Calculated properties

crystal	space group	case	functional	remark	result	measured
protoenstatite (MgSiO3)	-	-4.5% biaxial strain in the (010) plane	DFT-LDA	-	hole effective mass (harmonic mean over directions) 2.362 mₑ; strain energy per atom 33.15 meV per atom; average in-plane normal stress (+ tensile, − compressive) -11.36 GPa	-
Pb2HfSnO6	P4/mmm, #123	-	DFT (PBEsol)	doubtful	hole effective mass (harmonic mean over directions) 1.624 mₑ	-
WMoSe4	P-6m2, #187	+2% biaxial strain in the (0001) plane, other dimensions held	GFN1-xTB (tight binding)	doubtful: it relaxed to a cell whose proportions differ from the given one's by over 8%	hole effective mass (harmonic mean over directions) 0.626 mₑ; strain energy per atom 8.437 meV per atom; average in-plane normal stress (+ tensile, − compressive) 3.377 GPa	-
PbSrHfSnO6	Pmmm	-	vdW-DF-cx	doubtful	hole effective mass (harmonic mean over directions) 1.605 mₑ	-
CdZnSeTe	P3m1	+0.75% biaxial strain in the (11-20) plane	DFT-LDA	-	hole effective mass (harmonic mean over directions) 0.181 mₑ; strain energy per atom 0.837 meV per atom; average in-plane normal stress (+ tensile, − compressive) 0.641 GPa	-
Na2SiO3	Cmc21	-	r2SCAN meta-GGA	doubtful	hole effective mass (harmonic mean over directions) 3.304 mₑ	-
cubic RbMgF3	-	-	r2SCAN meta-GGA	doubtful	hole effective mass (harmonic mean over directions) 2.572 mₑ	-
MgZrO3	Cm, #8	-3.6% biaxial strain in the (001) plane	r2SCAN meta-GGA	-	hole effective mass (harmonic mean over directions) 1.588 mₑ; average in-plane normal stress (+ tensile, − compressive) -11.12 GPa	-
ZrSnGe3SiN8	Pm, #6	-	DFT (PBE)	doubtful	hole effective mass (harmonic mean over directions) 2.043 mₑ	-
LaPbAlTiO6	P4/nmm	-	r2SCAN meta-GGA	-	hole effective mass (harmonic mean over directions) 0.978 mₑ; energy relative to the ordered F-43m structure 8.971 meV per atom	-
Al3GaN4	P3m1	+1.5% shear strain between [1-100] and [0001]	DFT (PBE)	-	hole effective mass (harmonic mean over directions) 0.822 mₑ; strain energy per atom 0.794 meV per atom; shear component of the stress tensor 1.559 GPa	-
CsCl-type CsAu	Pm-3m, #221	-	GLLB-SC	-	hole effective mass (harmonic mean over directions) 0.327 mₑ	-
rutile (TiO2)	-	at 4.5 GPa	DFT (PBE)	-	hole effective mass (harmonic mean over directions) 2.775 mₑ	TiO2 (anatase, I41/amd) at ambient pressure: hole mass = 0.8 m_e (298 K)
monoclinic Rb2MoO4	-	+3% uniaxial strain along [100], other dimensions held	DFT (PBE)	-	hole effective mass (harmonic mean over directions) 4.479 mₑ; strain energy per atom 1.915 meV per atom; uniaxial stress σ (positive in tension) 1.009 GPa	-
In9Al2GaTe3Se9	P31m	+1% biaxial strain in the (0001) plane	PBE+D3(BJ)	-	hole effective mass (harmonic mean over directions) 0.125 mₑ; strain energy per atom 1.426 meV per atom; average in-plane normal stress (+ tensile, − compressive) 0.754 GPa	-
SnGeS3Se	P1, #1	+1.5% biaxial strain in the (001) plane	optB86b-vdW	doubtful	hole effective mass (harmonic mean over directions) 0.616 mₑ	-
Ba3HfZr2O9	Amm2	on the lattice of Ba3HfTi2O9	DFT (PBEsol)	doubtful	hole effective mass (harmonic mean over directions) 0.598 mₑ	-
ilmenite-type ZnGeO3	R-3	+2% uniaxial strain along [1-100]	DFT (PBE)	doubtful	hole effective mass (harmonic mean over directions) 2.788 mₑ	-
ZnP4	P41212	+2.4% uniaxial strain along [100]	DFT (PBEsol)	-	hole effective mass (harmonic mean over directions) 0.494 mₑ; strain energy per atom 2.755 meV per atom; uniaxial stress σ (positive in tension) 2.206 GPa	-
Y2TaNbO8	C2, #5	+2.4% biaxial strain in the (010) plane, other dimensions held	DFT (PBEsol)	doubtful	hole effective mass (harmonic mean over directions) 1.711 mₑ; strain energy per atom 16.57 meV per atom	-
In2GaAlS6	P-6m2, #187	-	RPBE+D3	-	hole effective mass (harmonic mean over directions) 0.914 mₑ	-
MgZn2O3	P3m1	-	DFT (PBE)	-	hole effective mass (harmonic mean over directions) 0.862 mₑ	-
K4HgAs2	R-3m, #166	-	DFT-LDA	-	hole effective mass (harmonic mean over directions) 1.908 mₑ	-
Ba4GaTaO8	C2/m, #12	+2.4% uniaxial strain along [100]	DFT (PBE)	doubtful	hole effective mass (harmonic mean over directions) 3.382 mₑ	-
Sn2PtS5Se	P3m1, #156	-0.5% uniaxial strain along [0001]	PBE+D3(BJ)	doubtful	hole effective mass (harmonic mean over directions) 1.188 mₑ	-
CsRbF2	P4/mmm	-	DFT (PBEsol)	doubtful	hole effective mass (harmonic mean over directions) 1.714 mₑ	-
B2NP	Amm2, #38	at 3 GPa	optB88-vdW	doubtful	hole effective mass (harmonic mean over directions) 0.546 mₑ	-
Sc3InN4	R-3m	-	DFT-LDA	-	hole effective mass (harmonic mean over directions) 0.388 mₑ	-
Ga5P2As3	R3m, #160	+2.25% uniaxial strain along [11-20]	PBE+D3(BJ)	-	hole effective mass (harmonic mean over directions) 0.118 mₑ	-
Hf3SnO8	Pm-3m	-	DFT (PBE)	-	hole effective mass (harmonic mean over directions) 1.335 mₑ	-
Y2ScInN4	P2/m	-2.4% biaxial strain in the (001) plane, other dimensions held	DFT-LDA	-	hole effective mass (harmonic mean over directions) 0.410 mₑ; strain energy per atom 22.68 meV per atom; average in-plane normal stress (+ tensile, − compressive) -12.46 GPa	-
Sr3CaPtO6	R-3c, #167	-	DFT (PBE)	-	hole effective mass (harmonic mean over directions) 1.701 mₑ; modulus of rigidity (Hill average) 54.90 GPa; E_Hill 139.4 GPa; elastic constant C11 161.5 GPa; elastic constant C12 67.44 GPa	-